{"compound": "Al3Cu2Ir", "space_group": "No. 65", "method": "LDA", "N(E) within ~0.2 eV of E_F [states/eV per atom]": 0.239}
{"compound": "V3GeN", "space_group": "No. 63", "system": "under 10 GPa", "method": "r2SCAN", "N(E) within ~0.2 eV of E_F [states/eV per atom]": 0.651}
{"compound": "ordered InP0.5Sb0.5", "space_group": "No. 8", "method": "PBE", "N(E) within ~0.2 eV of E_F [states/eV per atom]": 0.414}
{"compound": "delta-niobium(III) nitride", "method": "r2SCAN", "N(E) within ~0.2 eV of E_F [states/eV per atom]": 0.474}
{"compound": "Ta3TiVC5", "space_group": "I4mm", "system": "+0.75% uniaxial strain along [001]", "method": "PBE", "N(E) within ~0.2 eV of E_F [states/eV per atom]": 0.412, "total energy per atom referenced to zero strain [meV atom⁻¹]": 1.107, "σ (uniaxial, tension positive) [GPa]": 4.441}
{"compound": "InZr2C MAX phase", "space_group": "No. 194", "system": "(0001) biaxial strain, ε = -1%", "method": "LDA", "remark": "doubtful: the average over energy may be far from the value at the Fermi level itself, and can even change the other way", "N(E) within ~0.2 eV of E_F [states/eV per atom]": 0.286}
{"compound": "ZnCdCa", "space_group": "No. 46", "system": "(001) biaxial strain, ε = -1.5%", "method": "PBE", "N(E) within ~0.2 eV of E_F [states/eV per atom]": 0.554, "total energy per atom referenced to zero strain [meV atom⁻¹]": 3.682, "average in-plane stress (σ_xx + σ_yy)/2 (tensile > 0) [GPa]": -1.466}
{"compound": "GeNb3C3Sn", "space_group": "No. 25", "system": "cell parameters taken from GePb3C3Sn", "method": "PBEsol", "N(E) within ~0.2 eV of E_F [states/eV per atom]": 0.506}
{"compound": "AlZrCN", "space_group": "P4/mmm", "system": "+1.5% biaxial strain in the (001) plane, other dimensions held", "method": "LDA", "N(E) within ~0.2 eV of E_F [states/eV per atom]": 0.253}
{"compound": "TaSnTiS6", "space_group": "No. 156", "method": "r2SCAN+D3(BJ)", "N(E) within ~0.2 eV of E_F [states/eV per atom]": 0.274}
{"compound": "Bi2Au2PNCl2", "space_group": "No. 160", "system": "under 3 GPa", "method": "rVV10", "N(E) within ~0.2 eV of E_F [states/eV per atom]": 0.305}
{"compound": "IrCo2", "space_group": "No. 139", "system": "cell parameters taken from Co2Cu", "method": "r2SCAN", "N(E) within ~0.2 eV of E_F [states/eV per atom]": 1.008, "⟨v_F⟩ [10⁵ m/s]": 3.918, "degree of spin polarisation around E_F [%]": -32.14, "highest spin magnetic moment among all atomic sites [Bohr magnetons]": 1.882}
{"compound": "Sn2ZnNa6", "space_group": "No. 12", "system": "(010) biaxial strain, ε = -1.6%", "method": "PBEsol", "N(E) within ~0.2 eV of E_F [states/eV per atom]": 0.096}
{"compound": "Cu2SrAs2", "space_group": "No. 139", "system": "cell parameters taken from SrPd2As2", "method": "PBEsol", "N(E) within ~0.2 eV of E_F [states/eV per atom]": 0.306, "Drude ħω_p (rms average over x, y and z) [eV]": 2.942, "in-plane Drude plasma frequency [eV]": 3.003, "intraband plasma frequency ω_p (E ∥ c) [eV]": 2.816, "⟨ρλ⟩ (orientational average) [10⁻¹⁶ Ω m²]": 28.08, "ab-plane ρ × λ [10⁻¹⁶ Ω m²]": 27.49}
{"compound": "FeRuBi2O6", "space_group": "No. 146", "method": "r2SCAN", "remark": "doubtful: the average over energy may be far from the value at the Fermi level itself, and can even change the other way", "N(E) within ~0.2 eV of E_F [states/eV per atom]": 0.591}
{"compound": "TiHf2Te6", "space_group": "No. 164", "method": "AM05", "N(E) within ~0.2 eV of E_F [states/eV per atom]": 0.392}